Ba2In4GaSn3 [P-4m2] | r²SCAN | occupation n_5p per Ba atom: 6.0 | DOS-weighted average of E − EF over occupied Ba 5p states: -14.65 eV | occupation n_5s per In atom: 1.2 | DOS-weighted average of E − EF over occupied In 5s states: -5.76 eV | occupation n_5p per In atom: 2.1 | DOS-weighted average of E − EF over occupied In 5p states: -3.52 eV
LaB6 [Pm-3m] | r²SCAN | occupation n_5d per La atom: 1.6 | DOS-weighted average of E − EF over occupied La 5d states: -4.79 eV | occupation n_4f per La atom: 0.3 | DOS-weighted average of E − EF over occupied La 4f states: -2.53 eV | occupation n_2p per B atom: 2.4 | DOS-weighted average of E − EF over occupied B 2p states: -5.76 eV
Ti4Zn3In [P4/mmm] | r²SCAN | occupation n_3d per Ti atom: 3.1 | DOS-weighted average of E − EF over occupied Ti 3d states: -1.52 eV | occupation n_3d per Zn atom: 9.9 | DOS-weighted average of E − EF over occupied Zn 3d states: -7.29 eV | occupation n_5s per In atom: 1.3 | DOS-weighted average of E − EF over occupied In 5s states: -6.32 eV
Sr3InAlSn2 [Imm2] | r²SCAN | occupation n_5s per Sn atom: 1.5 | DOS-weighted average of E − EF over occupied Sn 5s states: -7.38 eV | occupation n_5p per Sn atom: 3.7 | DOS-weighted average of E − EF over occupied Sn 5p states: -1.93 eV
C9H4BrN3S2 [P21/c] | r2SCAN+rVV10 | occupation n_3p per S atom: 3.4 | mean energy of the filled sulfur 3p states measured from the valence band edge: -4.06 eV | occupation n_4p per Br atom: 5.0 | mean energy of the filled bromine 4p states measured from the valence band edge: -2.86 eV
Gd3YV4O16 [C222] | r²SCAN | occupation n_3d per V atom: 2.9 | mean energy of the filled vanadium 3d states measured from the valence band edge: -2.97 eV | occupation n_2p per O atom: 4.8 | mean energy of the filled oxygen 2p states measured from the valence band edge: -1.90 eV
Rb2Zr(IO3)6 [R-3] | r²SCAN | occupation n_4p per Rb atom: 6.0 | mean energy of the filled rubidium 4p states measured from the valence band edge: -8.11 eV | occupation n_4d per Zr atom: 1.8 | mean energy of the filled zirconium 4d states measured from the valence band edge: -3.65 eV | occupation n_5p per I atom: 2.2 | mean energy of the filled iodine 5p states measured from the valence band edge: -4.96 eV
RuRh3Ga4 [P4/mmm] | r²SCAN | occupation n_4d per Ru atom: 7.6 | DOS-weighted average of E − EF over occupied Ru 4d states: -2.39 eV | occupation n_4d per Rh atom: 8.4 | DOS-weighted average of E − EF over occupied Rh 4d states: -2.94 eV | occupation n_4s per Ga atom: 1.0 | DOS-weighted average of E − EF over occupied Ga 4s states: -7.99 eV